Q: What does HSE06 on r2SCAN geometries give for the metal atom (of those within 4 Å) whose 1s level changes most at an O vacancy (charge +2) in amorphous InGaZnO_x (In/Ga/Zn molar ratio 1/2/1) (remark: such values missed their lab check; a learned potential made the glass; some sites include a lasting rearrangement of the glass)?
A: The ⁷¹Ga nuclear quadrupole coupling constant C_Q (largest absolute value, 7 sites with Ga in that position) is 53.1 MHz and the 1σ variability of the ⁷¹Ga QCC magnitude (C_Q) among 7 Ga sites is 15.8 MHz.

Task: estimate the r²SCAN result for an In atom (bonded to 5 O; 3.88 Å from the defect) at interstitial H (charge -1; as H on metal; nearest metals Ga at 1.6 Å, Zn at 1.8 Å, Ga at 2.9 Å, In at 3.0 Å and Ga at 3.2 Å) in amorphous InGaZnO4 (a-InGaZnO4) (remark: not checked against measurements; a learned potential made the glass; usually not the lowest form at this charge; without the cell's charged background, about 0.2 eV higher per unit of positive charge; with the core hole its sign may differ).
Answer: In 1s binding energy shift without final-state effects, relative to the In average in the defect-free film -0.33 eV and ΔEB(In 1s, initial state) with respect to the same site in the defect-free cell -0.04 eV

Q: What does r2SCAN+rVV10 give for one Sb atom on free-standing pristine monolayer 1H-WS2 (at the transition state for passing through)?
A: The E_def of the sheet is 9.15 eV.

Task: estimate the r2SCAN+rVV10 result for the removal of one surface atom as WO3(g) on W(110) + 28.3 O/nm² (adsorbed on the bare surface) (in-plane supercell area: 0.85 nm2) (remark: not checked against measurements; a rebuilt layer, which a real surface needn't reach; an upper bound).
Answer: lowest-energy removal cost among the sites examined, any ligands taken off the surface 7.74 eV

Task: estimate the ωB97M-V//r2SCAN+rVV10 result for the reaction Ni(hfac)* + Cl* → NiCl(hfac)(g) at the added Ni atom (originally bonded to 4 Cl) on NiCl2(10-14) surface with one added formula unit of NiCl2 (in-plane supercell area: 1.44 nm2) (remark: not checked against measurements).
Answer: energy cost of releasing the etch product from the surface into the gas phase 1.96 eV

Q: What does r²SCAN give for Zn at the coincidence interface of Ru(0001) with Al-terminated α-Al2O3(0001) (one solute atom per 0.76 nm², matched at 3:1 surface cells, rotated by 30°, Al2O3 strained by -1.6% and -1.6%) (remark: this method missed its lab check; an idealized interface, with no sites tried inside the Al2O3; the cell's two interfaces act on each other across the thin layer)?
A: The Rice-Wang embrittlement energy per solute atom, signed negative for embrittlers and positive for cohesion enhancers, solute ending up on the Ru fracture surface is -0.51 eV and the change in the Griffith work of interfacial separation due to the solute (solute on the Ru fracture surface) is -0.11 J/m^2.

Task: estimate the rev-vdW-DF2 result for the band of the symmetric C-H stretch of CH3 bonded to Si (2 modes per cell) at the reacting site after the step N-H* + SiMe2(NMe2)2 → N-SiMe2(NMe2)* + HNMe2 on β-Si3N4(0001) with 6.0 NH2/nm² and 6.0 NH/nm² (slab model with a cell area of 1.5 nm²) (remark: the product may have lower forms).
Answer: average length of the bonds undergoing the stretching vibration 1.104 Å

Q: What does r2SCAN on r2SCAN+rVV10 geometries give for a surface O atom (bonded to O and 3 Ti; 0.5 Å below the adsorbate-free surface's top heavy atom; one of 2 alike) beside reacted F2 (split into 2 × F (on Ti)) on bare, unpassivated (101) surface of the anatase polymorph of TiO2 (adsorbed at a surface density of 0.86 × 10¹⁴ per cm²) (remark: other products may be lower; less sure, as electrons probably drifted into a level that the hole pulls down)?
A: The Bader atomic charge q(O) in the core-hole final state, hole charge counted is -0.37 e.

Q: What does r2SCAN+rVV10 give for bis(cyclopentadienyl)ruthenium adsorbed on a-Ta2O5 (4.7 OH/nm²) (1.27 nm² periodic slab model) (remark: one patch of a glass that a learned potential made; the slab has a lower form)?
A: The adsorption-induced change in cell dipole moment, positive with the positive end outward is 0.15 e Å, the ΔZPE for adsorption is 0.05 eV and the entropy change upon adsorption within the harmonic approximation, T = 250 °C, p = 1 bar is -167 J/(mol K).

Q: What does rev-vdW-DF2 give for an ordered monolayer of the thiol C18H38S (R-SH → RS* + H*, R = octadecyl, H* on a surface anion) on bare (001) surface of the monoclinic polymorph of HfO2 (Γ = 2.53 molecules nm⁻², 2/cell) (remark: includes a rearrangement of the surface)?
A: The tail gauche bond count is 0 per cell, the average number of bonds formed with the substrate is 1 per molecule and the average S–Hf bond length (molecule–surface) is 2.49 Å.

Q: What does r2SCAN+rVV10 on rev-vdW-DF2 geometries give for an ordered monolayer of the alcohol C18H38O (R-OH → RO* + ½ H2, R = octadecyl) on pristine Ru(0001) (Γ = 5.29 molecules nm⁻², 1/cell) (remark: this kind of calculation missed its lab check; such changes were mostly too negative)?
A: The work function shift ΔΦ on coating is -2.10 eV.

Task: estimate the ωB97M-V//ωB97X-D3(BJ) result for the gas-phase dissociation MgMe(OH)⁻ → Mg(OH)⁻ + CH3 (remark: not checked against measurements).
Answer: dissociation energy D_0 1.71 eV

Q: What does DD-r2SCAN give for the O_As–H_i pair in zinc-blende aluminium arsenide [#216] (lowest-energy configuration for each charge state) (remark: not checked against measurements)?
A: The (+2/0) transition level above the valence band is 0.19 eV, the pressure dependence of the (+2/0) level above EV, d(ET − EV)/dP is -77 meV/GPa and the pressure coefficient of the (+2/0) transition level relative to the conduction band, as depth below the CBM is 59 meV/GPa.

Q: What does PBEsol ΔSCF on r2SCAN+rVV10 geometries give for a C atom (in a molecule with no bond to the surface; bonded to H, 2 C and Hf; one of 10 alike) of intact adsorbed HfCp2Cl2 on a-SiO2 (4.1 OH/nm²) (adsorbed at a surface density of 0.69 × 10¹⁴ per cm²) (remark: its lab check passed, but had no case like this; one small patch, and a learned potential made the glass; the surface is metastable, as it has a lower form)?
A: The binding energy Eb of the carbon 1s level with respect to the vacuum level of the surface without adsorbates (calibrated to one measured line) is 290.11 eV.

Q: What does LDA give for TiO2 in the rutile structure ((101) film strained 25% of the way to the lattice of RhO2, space group P21/c, the ideal rutile cell's axes, single domain at 0 K and fixed strain) (remark: the same calculation in r2SCAN+rVV10 missed its lab check; functionals disagree over twofold along one direction; undoped rutile TiO2 comes out much too soft)?
A: The mean zero-frequency dielectric permittivity ε(0) is 219, the out-of-plane ε(0) is 277, the static dielectric constant ε0 in the a direction is 190, the static dielectric constant along b is 171 and the c-axis static dielectric constant is 295.

Q: What does r²SCAN give for monoclinic (P21/c) HfO2 with Nb on 6.25% of the cation sites and N on 3.12% of the anion sites (stress-free, one quasi-random Hf30Nb2O62N2 cell)?
A: The mean strain-clamped static permittivity, electronic plus ionic is 18.7, the minimum principal value of the static relative permittivity tensor at fixed strain is 14.9, the ε2^S (static, ε1^S ≤ ε2^S ≤ ε3^S, principal values) is 19.9 and the greatest principal value of the static relative permittivity tensor at zero strain change is 21.2.

Q: What does r2SCAN+rVV10 give for one N2 molecule in non-crystalline AlN (at rest in the lowest-energy site of one cell, centered 1.93 Å from the nearest atom of the pristine glass, shortest contact N–Al 2.11 Å) (remark: a learned potential made the glass; bonds of the glass change; for the intact gas, which may also react with the glass; the gas is partly an ion, which semilocal DFT favours)?
A: The net charge of the molecule from Bader analysis is -0.40 e, the bond distance within the molecule is 1.122 Å, the largest single-atom displacement of the glass network is 0.69 Å and the host strain energy is 0.33 eV.

Task: estimate the LAK on r2SCAN geometries result for an In atom (bonded to 6 O; 3.99 Å from the defect) at an O vacancy holding two H (charge 0; as two H on metals; the missing O was bonded to 2 In and 1 Zn; nearest metals In at 2.0 Å, Zn at 2.3 Å, In at 2.4 Å, Ga at 2.8 Å and Ga at 3.4 Å) in amorphous InGaZnO_x (In/Ga/Zn molar ratio 3/2/1) (remark: such values missed their lab check, which had only other elements; a learned potential made the glass).
Answer: C_Q(¹¹⁵In) 271 MHz

Task: estimate the r²SCAN result for Si on C's site near the interface of SiO2 on 4H-SiC(11-20) (2.0 Å into the 4H-SiC from interface 2, at a site bonded to 4 Si, Fermi level at the VBM of 4H-SiC, against Si and graphite) (remark: one site in one model; includes a wider rearrangement of the stack; not converged with the cell's size; its depth differs with its charge; not checked against measurements).
Answer: formation energy for a defect charge of +2 1.39 eV

Q: What does HSE06-D3(BJ)//r2SCAN+rVV10 give for the reaction Be (adatom) + Ga (top layer) → Be (top layer) + Ga (adatom) (an adatom's exchange into the top layer) on clean GaN(11-20) surface (1.14 nm² simulation cell) (remark: not checked against measurements)?
A: The barrier height is 0.74 eV and the reverse activation barrier Ea(rev) is 2.62 eV.

Task: estimate the RPBE//rev-vdW-DF2 result for Al(CH3CH(CH3)O)I2* → AlI2* + CH3CH(CH3)O* on the Al-terminated Al3Ti(110) surface (remark: this method puts whole depositions too far uphill).
Answer: reaction energy E_rxn, non-interacting separate adsorbates 0.22 eV

Task: estimate the r²SCAN result for an In atom (bonded to 6 O; 3.85 Å from the defect) at an O vacancy (charge +2; the missing O was bonded to 3 In and 1 Zn; nearest metals Zn at 2.5 Å, In at 2.6 Å, In at 2.7 Å, In at 2.7 Å and In at 3.0 Å) in amorphous In-Zn oxide (In:Zn = 5:1) (remark: such values missed their lab check, which had only other elements; a learned potential made the glass).
Answer: C_Q(¹¹⁵In) 220 MHz and asymmetry parameter of the nuclear quadrupole interaction 0.59

Task: estimate the LAK + Landauer transport result for F in bcc Mo (at the Σ13 (431)[-111] STGB) (interstitial site, solute coverage 3.95 atoms/nm²) (remark: the same calculation in r2SCAN missed its lab check on pure metals' clean boundaries; may not be converged).
Answer: increase in resistance-area product over the clean boundary 0.316 fΩ m², Sharvin-corrected specific resistance 1.18 fΩ m², mean electron reflection probability 57.3 % and areal Landauer conductance 0.4859 ×10¹⁵ S/m²

Q: What does rev-vdW-DF2 give for Ta(HBr)NBr2 adsorbed on the N-terminated (10-11) surface of ε-TaN (remark: some starts fell apart, so it may be short-lived)?
A: The Bader charge on the adsorbate (net) is -0.76 e, the ΔΦ upon adsorption (1 adsorbate per 1.12 nm²) is -0.88 eV and the wavenumber of the stiffest harmonic adsorbate mode is 2151 cm-1.